DFT results

chalcopyrite AgAlSe2 (I-42d) by r2SCAN → static dielectric constant 8.5
In3P2As (Imm2) by HSE06 → calculated band gap 1.13 eV
Ge$_3$SiW$_2$ (Amm2) by PBEsol (remark: without LO-TO splitting) → highest zone-center phonon 348 cm-1
TlSbCl6 (C2/m) by r2SCAN → volume 31.6 Å³/atom
CdLi$_2$Se$_2$SnTe$_2$ (C2) by PBEsol → formation energy -0.63 eV/atom
AlN$_4$Sc$_2$Y (P4mm) by PBEsol → formation energy -1.64 eV/atom
AlHfIn$_2$ (I-4m2) by r2SCAN → volume 20.4 Å³/atom
TaNbCo3Cu (No. 160), +3% biaxial strain in the (0001) plane, other dimensions held by PET-OMat-S (machine-learned potential) → lowest optical phonon at the zone centre (negative if imaginary) -47.49 cm⁻¹
Co$_3$Ge$_2$Zn (P6/mmm) by HSE06 → density of states within about 0.2 eV of the Fermi level 0.196 states/eV per atom, spin polarisation near the Fermi level -17.44 %, largest spin moment on one atom 1.492 μB
hexagonal TeZn (P6$_3$mc), -0.75% axial strain in the [11-20] direction by LDA → energy relative to the unstrained cell 0.379 meV/atom, uniaxial stress, positive in tension -0.554 GPa
InGa3N3As (Cm), +2% biaxial strain in the (010) plane by HSE06 → volume 15.1 Å³/atom
COZr$_4$ (P2/m) by HSEsol (remark: without LO-TO splitting) → highest zone-center phonon 613 cm-1
AlO$_3$Sc (R3c) by AM05 → mean electronic relative permittivity 4.228, long-wavelength refractive index (mean over directions) 2.056, birefringence (extraordinary less ordinary index) -0.063
AlGa$_3$N$_4$ (R3m), +0.8% axial strain in the [11-20] direction by PBEsol (remark: without LO-TO splitting) → highest zone-center phonon 761 cm-1
Pb$_4$SnTe$_5$ (R-3m) by BLYP (remark: doubtful: it includes the strain energy of another functional's geometry) → formation energy -0.39 eV/atom
Cl$_6$CsMnSc (P312) by HSE06 → density 2.500 g/cm³, mean distance to the nearest neighbour 2.617 Å, lattice constant a 6.617 Å, lattice constant c 7.805 Å, mean distance from the Cs site to its 6 nearest neighbours 3.509 Å
BrFrI$_2$K$_2$ (Cm) by PET-MAD-S 1.6 (machine-learned potential) → lowest optical phonon at the zone centre (negative if imaginary) 22.74 cm⁻¹
FeGaInMn (Pmmm), under biaxial strain of -3% in the (010) plane by r2SCAN → density of states within about 0.2 eV of the Fermi level 0.370 states/eV per atom, mean Fermi velocity 6.481 10⁵ m/s, spin polarisation near the Fermi level -5.64 %, largest spin moment on one atom 3.592 μB, energy relative to the unstrained cell 20.48 meV/atom, mean in-plane stress, positive in tension -7.521 GPa
Ba$_3$In$_2$O$_6$ (I4/mmm) by MS1 → formation energy -2.28 eV/atom
Ge$_2$O$_7$Y$_2$ (C2/m), under biaxial strain of +1% in the (001) plane by G0W0+BSE → refractive index at 589 nm with excitons 1.873 [observed: unstrained Ge2O7Y2 (P41212): refractive index 1.84]
Mg2Pt (I4/mcm), on the lattice of Mg2Ni by TPSS → density of states within about 0.2 eV of the Fermi level 0.257 states/eV per atom
K3TaSeTe3 (R3m) by revTPSS → hole mass (harmonic mean over directions) 0.716 m_e
AuCrS2 (R-3m), +1% biaxial strain in the (10-10) plane by PBEsol+DMFT → largest lasting moment of a d shell in the paramagnet 3.125 μB, largest instantaneous moment of a d shell 3.332 μB
Mg$_3$N$_3$W (Cmcm) by PET-MAD-S 1.6 (machine-learned potential) → formation energy -0.80 eV/atom